Computed values

Within PBE, hafnium substituting for tantalum (6-fold site) in Ta3CN2 [Cm, monoclinic] (substituted fraction x = 1/18) (remark: doubtful) is found to have a substitution energy of -0.1 eV.

Within PBEsol, the (010) surface of TaNbAsP [Imm2] (6.8 Å film) (remark: doubtful: it includes the strain energy of another functional's geometry) is found to have a surface energy of 2.7 J/m².

Within PBE, a slab cut parallel to the (010) plane of AlBN2 (roughly 10 angstroms thick, using the ordered phase's crystallographic axes, outermost aluminum atoms replaced by scandium) is found to have a calculated band gap of 1.4 eV.

In3AlGaP5 [Cm] was studied in revPBE, where its calculated band gap equals 1.0 eV.

Within PBE, the (110) surface of B2 CoAl [Pm-3m] (8.0 Å film) is found to have a density of states within about 0.2 eV of the Fermi level of 0.703 states/eV per atom.

Within MACE-MPA-0 (machine-learned potential), ordered W0.8Mo0.2(110) surface [C2/m, monoclinic] (8.5 Å thick film) is found to have a surface energy of 3.6 J/m².

Zirconium substituting for hafnium (next to 1 C and 5 N) in Hf4CN3 [C2/m, monoclinic] (12.5% Zr-doped) was studied in r²SCAN, where its lattice constant a equals 10.68 Å, its lattice constant b equals 3.219 Å, its lattice constant c equals 5.576 Å, its mean distance from the doped site to its 6 nearest neighbours equals 2.305 Å and its change in volume per atom equals 0.646 %.

Within PBEsol, the (10-10) surface plane of TaN (tantalum nitride) [P63/mmc, hexagonal] (10.0 Å thick film) is found to have a surface energy of 2.4 J/m².

ordered AlP0.75As0.25(010) surface [Cm, monoclinic] (3.9 Å thick film) was studied in PET-MAD-S 1.6 (machine-learned potential), where its surface energy equals 0.8 J/m².

ordered Hf0.5Ti0.5N(110) surface [P4/mmm, tetragonal] (8.8 Å thick film) was studied in PBE, where its work function equals 2.3 eV.

Within r²SCAN, a neutral In vacancy (site 1 of 2) in In2Ga3AlSb6 [P3m1] (36-atom cell) (remark: doubtful: the moment doesn't fit the electron count, so bands are partly filled on this k-mesh) is found to have a net spin moment of the cell of 0.778 μB and a largest spin moment on one atom of 0.107 μB.

L12 AgAu3 [Pm-3m] was studied in EAM (force field), where its volume equals 17 Å³ per atom.

Within PET-MAD-S 1.6 (machine-learned potential), silicon substituting for germanium in BeGeAs2 [R3m, rhombohedral] (substituted fraction x = 1/7) is found to have a substitution energy of -0.2 eV.

VNiSi (vanadium nickel silicide) [F-43m, cubic] was studied in PBE, where its largest spin moment on one atom equals 0.699 μB.

Within PBE+D3(BJ), a neutral vacant tellurium site (site 2 of 6) in BiSb3Te6 [Cm, monoclinic] (30-atom cell, chemical potentials of the pure elements) is found to have a defect formation energy of 1.6 eV.

The (110) surface plane of Li2AgGe (lithium silver germanide) [Fm-3m, cubic] (8.7 Å thick film) was studied in LDA, where its work function equals 3.3 eV.

Within PBEsol, a neutral O vacancy (next to 1 Cd and 3 Rh) in ZnCdRh4O8 [F-43m] (28-atom cell, from the pure elements) (remark: doubtful) is found to have a defect formation energy of 2.0 eV.

The (010) surface plane of Ni-Sn-Bi compound Ni3Sn3Bi [Cm, monoclinic] (8.2 Å thick film) was studied in PBEsol, where its work function equals 4.5 eV.

Within r2SCAN+SOC, BiSb3 [Fm-3m] is found to have a calculated band gap of 0.0 eV.

pyrite PdSe2 was studied in LDA, where its density of states within about 0.4 eV of the Fermi level equals 0.562 states/eV per atom.

ordered Na0.25Li0.75Ge2N3 [Cm, monoclinic] was studied in PBEsol, where its mean electron mass equals 0.30 electron masses.

A two-dimensional (2D) nanosheet of InSbSe2Te was studied in PBEsol, where its calculated band gap equals 0.6 eV.

ordered W0.5Mo0.5GeSi [Cm, monoclinic] was studied in PBE, where its volume equals 15 Å³ per atom.

The (10-10) surface plane of Ir2AlSi2 (iridium aluminum silicide) [P-3m1, trigonal] (7.1 Å thick film) was studied in PBE (remark: doubtful: it includes the strain energy of another functional's geometry), where its surface energy equals 1.8 J/m².

NiClI [R3m] was studied in HSE03, where its largest spin moment on one atom equals 1.537 μB.

The (11-20) surface of InGaTe2 [R-3m] (8.5 Å film) was studied in r²SCAN, where its mean distance to the nearest neighbour equals 2.800 Å, its distance between the film's outermost nuclei equals 7.137 Å and its shortest distance between two atoms equals 2.672 Å.

Within PBE, a slab cut parallel to the (11-20) plane of Bi (about 12 Å thick, with indium in place of the outermost bismuth) is found to have a density of states within about 0.2 eV of the Fermi level of 0.584 states/eV per atom.

A two-dimensional (2D) nanosheet of ordered Al0.25In0.75Se [P1, triclinic] (4L) was studied in rVV10 (remark: doubtful), where its ionization potential equals 5.5 eV.

Cu4BiP3S4 [Pm, monoclinic] was studied in PET-MAD-S 1.6 (machine-learned potential), where its volume equals 19 Å³ per atom.

B1 LiH(110) surface (8.5 Å thick film) was studied in WC (remark: doubtful: it includes the strain energy of another functional's geometry), where its surface energy equals 0.8 J/m².

Rb2LiRhCl6 (rubidium lithium rhodium chloride) [P-3m1, trigonal] was studied in PBEsol, where its lattice constant a equals 6.896 Å, its lattice constant c equals 6.015 Å, its density equals 3.308 g/cm³, its mean distance to the nearest neighbour equals 2.570 Å and its shortest distance between two atoms equals 2.343 Å.

The (001) surface plane of Co-Al compound CoAl6 [C2/m, monoclinic] (12.7 Å thick film) was studied in optB88-vdW, where its work function equals 4.2 eV.